Computed values

clean AlN(10-10) slab, surface Al atom (bonded to 3 N, and to C of the adsorbate; 0.2 Å above the adsorbate-free surface's top heavy atom) beside reacted SiMe3(NHSiMe3) (split into C5H16NSi2 (on Al and N) and CH3 (on Al)), surface coverage 0.59 nm⁻²
functional: r2SCAN on r2SCAN+rVV10 geometries
remark: other products may be lower
ground-state Bader charge of Al: 2.37 e
net Bader charge of the core-ionized aluminum atom, core-hole charge included: 2.56 e

the aqueous cleavage of the Si-O bond of SiF3-OSi(OH)3 (a cluster model of SiO2) by HF2⁻, 2 further explicit waters, etchant at 1 mol/L, associative path
functional: LC-ωPBE-D3(BJ)/SMD//B3LYP-D4
remark: this method missed its lab check
Gibbs free energy of the product complex relative to the separated reactants at 25 °C: -42.4 kJ mol⁻¹